Computed values

Task: estimate the r2SCAN result for intermetallic Y₂NiPt (Pmn2₁).
Answer: resistivity times mean free path along worst axis 23.2 ×10⁻¹⁶ Ω m²

Task: estimate the r2SCAN+rVV10 result for rubidium barium uranium selenide (Rb₂BaUSe₄) (P2/m).
Answer: volume 34.4 Å³/atom

Q: What does r2SCAN give for intermetallic Y₃MgAg₄ (P4/mmm)?
A: The colour CIELAB (L*) is 70, the colour CIELAB (a*) is 7, the colour CIELAB (b*) is -2 and the colour CIELAB (C*) is 7.

Task: estimate the r2SCAN+rVV10 result for Fr₂PoO₃ (P3̄).
Answer: electron mass (in the ab plane) 0.92 m_e and electron mass (along c) 1.6 m_e

Q: What does r2SCAN give for thulium manganese germanide (TmMnGe) (Pnma)?
A: The electrons per atom (filled shells, Tm 5d) is 2.2, the band centre from the Fermi level (filled shells, Tm 5d) is -2.50 eV, the electrons per atom (filled shells, Mn 3d) is 5.5, the band centre from the Fermi level (filled shells, Mn 3d) is -3.17 eV, the electrons per atom (filled shells, Ge 4s) is 1.4 and the band centre from the Fermi level (filled shells, Ge 4s) is -9.15 eV.

Task: estimate the r2SCAN result for lanthanum gold germanide (La₃Au₂Ge₂) (C2/m).
Answer: elastic constant (C11) 102 GPa, elastic constant (C12) 59.7 GPa, elastic constant (C13) 56.0 GPa, elastic constant (C22) 113 GPa, elastic constant (C23) 59.5 GPa and elastic constant (C33) 92.8 GPa

Task: estimate the r2SCAN result for intermetallic Co₂NiAl₄ (R3̄m).
Answer: shear modulus 101 GPa, Young's modulus 249 GPa, Poisson ratio 0.24, density 5.31 g/cm³, hydrostatic bulk modulus 159 GPa and universal anisotropy index 0.02

Q: What does r2SCAN give for Na₂SbB₃O₈ (P2₁/c)?
A: The mean electron mass is 0.68 m_e.